Calculated properties

Crystal & Space group & Case & Functional & Remark & Lowest optical phonon at the zone centre (negative if imaginary) [cm⁻¹] \\
\hline
Be3Hg2ZnS6 & P3m1 & - & PBEsol & - & 14.55 \\
ordered Cd₀.₇₅Zn₀.₂₅Se & R3m, #160 & P = 2 GPa & PBEsol & - & 24.91 \\
CdPt5P & P4/mmm & - & HSEsol & - & 62.20 \\
ordered Hg₀.₂₅Zn₀.₇₅S & Cm, #8 & - & MACE-MPA-0 (machine-learned potential) & - & 38.66 \\
MgAgInTe3 & Cm & on the lattice of MgAgGaTe3 & r²SCAN & - & 19.94 \\
CrTaF6 & Fm-3m & - & r²SCAN & doubtful: the run may have ended in a false, metastable or unconverged electronic or spin state & -1022 \\
Zn5S2SeTe2 & Cm & +2% biaxial strain in the (001) plane & PBEsol & - & 50.83 \\
AlLaCl₆ & Fm3̄m, #225 & - & HSE06 & - & -42.92 \\